Task: estimate the r²SCAN+rVV10 result for Hf0.5Zr0.5O2 (polar orthorhombic Pca2₁) doped with Zn on 6.25% of the cation sublattice and charge-balanced by vacancies on 3.12% of O sites (no applied stress, one SQS realization with cell contents Hf15Zr15Zn2O62).
Answer: effective coordination number of Zn 4.8, mean bond length of Zn 2.065 Å, effective coordination number of Hf 6.6, mean bond length of Hf 2.123 Å, effective coordination number of Zr 6.6 and mean bond length of Zr 2.141 Å

Task: estimate the r²SCAN+rVV10 result for wurtzite-structure Zn0.67Mg0.33O with 8.33% cation-site occupancy by yttrium and 4.17% charge-compensating metal-site vacancies (no applied stress, one SQS realization with cell contents Zn26Mg16Y4O48).
Answer: effective coordination number of Zn 4.0, mean bond length of Zn 1.973 Å, effective coordination number of Mg 4.0, mean bond length of Mg 1.968 Å, effective coordination number of Y 4.6 and mean bond length of Y 2.203 Å

Q: What does r²SCAN+rVV10 give for rs-ZnO with 41.7 cation% Mg (no applied stress, one SQS realization with cell contents Zn28Mg20O48)?
A: The effective coordination number of Zn is 6.0, the mean bond length of Zn is 2.124 Å, the effective coordination number of Mg is 6.0, the mean bond length of Mg is 2.103 Å, the effective coordination number of O is 6.0 and the mean bond length of O is 2.115 Å.

Q: What does r²SCAN+rVV10 give for monoclinic P21/c ZrO2 with 9.38% cation-site Zn doping and 4.69% of O sites vacant for charge compensation (no applied stress, one SQS realization with cell contents Zr29Zn3O61)?
A: The effective coordination number of Zn is 5.3, the mean bond length of Zn is 2.100 Å, the effective coordination number of Zr is 6.5, the mean bond length of Zr is 2.131 Å, the effective coordination number of O is 3.4 and the mean bond length of O is 2.130 Å.

Q: What does r²SCAN+rVV10 give for monoclinic P21/c ZrO2 with 3.12% cation-site Zn doping and 1.56% of O sites vacant for charge compensation (no applied stress, one SQS realization with cell contents Zr31ZnO63)?
A: The effective coordination number of Zn is 5.5, the mean bond length of Zn is 2.119 Å, the effective coordination number of Zr is 6.6, the mean bond length of Zr is 2.138 Å, the effective coordination number of O is 3.4 and the mean bond length of O is 2.139 Å.

Q: What does r²SCAN+rVV10 give for oxygen-deficient wurtzite ZnO (6.25% of O sites vacant, no charge compensation) (variable-cell relaxation to zero stress, Zn48O45 supercell)?
A: The effective coordination number of Zn is 3.7, the mean bond length of Zn is 1.968 Å, the effective coordination number of O is 4.0 and the mean bond length of O is 1.967 Å.

Task: estimate the r²SCAN+rVV10 result for zinc blende ZnO with Li on 8.33% of the cation sites and Ga on 8.33% of the cation sites (stress-free, one quasi-random Zn40Li4Ga4O48 cell).
Answer: effective coordination number of Zn 3.9, mean bond length of Zn 1.962 Å, effective coordination number of Ga 4.0, mean bond length of Ga 1.860 Å, effective coordination number of Li 3.9 and mean bond length of Li 1.948 Å

Q: What does r²SCAN+rVV10 give for rs-ZnO with 33.3 cation% Cd (no applied stress, one SQS realization with cell contents Zn32Cd16O48)?
A: The effective coordination number of Zn is 5.7, the mean bond length of Zn is 2.142 Å, the effective coordination number of Cd is 5.9, the mean bond length of Cd is 2.290 Å, the effective coordination number of O is 5.6 and the mean bond length of O is 2.181 Å.